Simulation summary

Calculations on gaseous BaF2⁻ (doublet, anion of: barium difluoride) with ωB97X-D3(BJ) yield a Hirshfeld charge on Ba of 0.06 e, a charge on each fluorine atom by Hirshfeld partitioning of -0.53 e, a Hirshfeld spin population ρ_spin(Ba) of 0.99 and a Hirshfeld N_α − N_β for each F atom of 0.00.